Calculations on a (100)-oriented Mg₃H₂Cl₄ surface [I4/mmm, no. 139] (14.6 Å film) with HSE06@PBE yield an ionization potential of 8.27 eV.

With PBE, we obtain for Zn at the Cu position in ScCu₂InO₄ [P-3m1, no. 164] (25% Zn) a lattice parameter along the a axis of 3.286 Å, a lattice parameter c of 11.79 Å, a ⟨d_NN⟩ (dopant site, 2-fold coordination) of 1.990 Å and a relative change in volume per atom of 1.315 %.

Calculations on a (10-10)-oriented TiFeS₂ surface [P-3m1, no. 164] (11.6 Å film) with PBE yield a magnetic moment of 0.57 μB/atom.

Calculations on NaGa₃ [Fm-3m, no. 225] with PBE+D3+SOC (remark: doubtful) yield a DOS within ~0.4 eV of E_F of 0.282 states/eV per atom.

Calculations on a neutral Al vacancy (site 2 of 3) in GaAl3O6 [Cm] (30-atom cell, from the pure elements) with r²SCAN (remark: doubtful: it includes the strain energy of another functional's geometry) yield a formation enthalpy of 13.16 eV.

Calculations on a (100)-oriented beta-GeTe surface (6.0 Å film) with PBEsol yield an average distance from each atom to its closest neighbor of 2.700 Å, a film thickness (nucleus to nucleus) of 3.063 Å and a shortest interatomic distance d_min of 2.700 Å.

Calculations on the neutral O interstitial in Ga₆P₅As [P3m1, no. 156] (36-atom cell, from the pure elements) with AM05 (remark: doubtful: it includes the strain energy of another functional's geometry) yield a formation enthalpy of -1.12 eV.

Calculations on BiCuSeO [P4/nmm] with PBE yield a calculated E_g^dir of 0.314 eV.

With PBE, we obtain for a (0001)-oriented α-Rh₂O₃ surface (4.6 Å film) an ionization potential of 4.83 eV.

Calculations on Sb substituting for Sn in Mg2SnPCl3 [P4/mmm] (1 in 4) with PBE yield an energy of substitution of 1.15 eV.

Calculations on Ir₃TeSe₅ [Cm, no. 8] with r²SCAN yield a volumetric mass density of 9.914 g/cm^3, an average distance from each atom to its closest neighbor of 2.499 Å, a lattice parameter along the a axis of 18.84 Å, a unit-cell edge length b of 3.809 Å, a lattice parameter c of 5.132 Å and an interaxial angle β in the conventional cell of 91.39 °.

With r²SCAN, we obtain for the (001) surface of TiNiSi2 [Pmmn] (9.7 Å film) (remark: doubtful: it includes the strain energy of another functional's geometry) a surface energy γ of 1.23 J/m2.

Calculations on the neutral N self-interstitial in Hf₃Ti₃N₄ [R32, no. 155] (40-atom cell) with PBEsol yield a DOS within ~0.4 eV of E_F of 0.406 states/eV per atom.

Calculations on a freestanding sheet of TeSeO₆ [C2, no. 5] (2 layers) with PBE+D3(BJ) yield a cleavage energy of 0.24 J/m2.

Calculations on the (100) surface of beta-tin-type InSb [I-4m2] (5.8 Å film) with PW91 yield a DOS within ~0.2 eV of E_F of 0.415 states/eV per atom.

Calculations on WMoSi₄ [Pmmn, no. 59] with PET-OMat-S (machine-learned potential) yield a bulk modulus B_0 of 209 GPa.